DFT (r2SCAN) gives Hf2NbNi4Ge4 [Immm] a formation energy of -0.59 eV per atom.
PET-OMAD-S (machine-learned potential) gives Cd2Zn5Te7 [R3m] a shear modulus (Hill average) of 19.90 GPa, a Young's modulus (Hill average) of 52.11 GPa, an elastic constant C11 of 75.48 GPa, an elastic constant C12 of 30.99 GPa, an elastic constant C13 of 28.09 GPa and an elastic constant C33 of 84.65 GPa.
vdW-DF-cx gives ZrTiNi2Si2 [P-4m2] (remark: doubtful: it includes the strain energy of another functional's geometry) a formation energy of -0.79 eV per atom.
MS-PBEl predicts that PdCoNi2Si8 [R-3m] (at 6 GPa) has a density of states within about 0.4 eV of the Fermi level of 0.212 states/eV per atom.
vdW-DF2 gives BiAt3 [R-3] a formation energy of -0.59 eV per atom.
Tersoff (force field) predicts that SiGe4 [R-3m] (+1% biaxial strain in the (11-20) plane) has an energy relative to the unstrained cell of 2.432 meV/atom and a mean in-plane stress, positive in tension of 1.732 GPa.
MACE-MPA-0 (machine-learned potential) gives Rb2FeSe2O6 [R-3m] an elastic constant C44 of 13.25 GPa, a Poisson's ratio (Hill average) of 0.345, a longitudinal speed of sound in a polycrystal of 4.071 km/s, a transverse speed of sound in a polycrystal of 1.980 km/s and an elastic Debye temperature of 256.8 K.
revTPSS predicts that Mo2PtCo5 [Amm2] has a density of states within about 0.2 eV of the Fermi level of 0.786 states/eV per atom, a spin polarisation near the Fermi level of 5.37 % and a largest spin moment on one atom of 0.765 μB.